DFT results

Ag0.1Cu0.9GaO2 in R-3m, random alloy | DFT-r2SCAN | mixing energy 4.6 meV per atom | alloy interaction parameter 0.203 eV per shared site | crystal density 6.41 g cm⁻³ | departure of the cell volume from Vegard's law (positive if larger) 0.0 %
GdTi0.25Sc0.75O3 in Pnma, random substitutional alloy | r²SCAN+U | mixing energy 3.3 meV per atom | alloy interaction parameter 0.089 eV per shared site | net magnetic spin moment μ_spin 1.35 μB/atom | crystal density 6.75 g cm⁻³ | departure of the cell volume from Vegard's law (positive if larger) 0.0 %
Ti3.75Mn1.25Ge3 in P63/mcm, random alloy | DFT-r2SCAN | mixing energy 14.4 meV per atom | alloy interaction parameter 0.123 eV per shared site | net magnetic spin moment μ_spin 0.49 μB/atom | crystal density 6.15 g cm⁻³ | departure of the cell volume from Vegard's law (positive if larger) 1.4 %
PtSeS in P-3m1, random substitutional alloy | r²SCAN+rVV10 | mixing energy 7.7 meV per atom | alloy interaction parameter 0.046 eV per shared site | crystal density 8.42 g cm⁻³ | departure of the cell volume from Vegard's law (positive if larger) 1.1 %
W1.25V3.75Si3 in I4/mcm, random substitutional alloy | DFT-r2SCAN | mixing energy -29.5 meV per atom | alloy interaction parameter -0.251 eV per shared site | crystal density 7.94 g cm⁻³ | departure of the cell volume from Vegard's law (positive if larger) 0.2 %
Mg0.875Mn0.125Te in P6_3mc, random substitutional alloy | r²SCAN+rVV10 | mixing energy 2.9 meV per atom | alloy interaction parameter 0.054 eV per shared site | crystal density 3.90 g cm⁻³ | departure of the cell volume from Vegard's law (positive if larger) 0.1 %
CuAl0.75In0.25Se2 in I-42d, random substitutional alloy | DFT-r2SCAN | mixing energy 5.1 meV per atom | alloy interaction parameter 0.108 eV per shared site | crystal density 5.03 g cm⁻³ | departure of the cell volume from Vegard's law (positive if larger) 0.0 %
Mn3Ni0.25Cu0.75N in Pm-3m, random alloy | DFT-r2SCAN | mixing energy -2.9 meV per atom | alloy interaction parameter -0.078 eV per shared site | net magnetic spin moment μ_spin 0.00 μB/atom | crystal density 6.69 g cm⁻³ | departure of the cell volume from Vegard's law (positive if larger) -0.7 %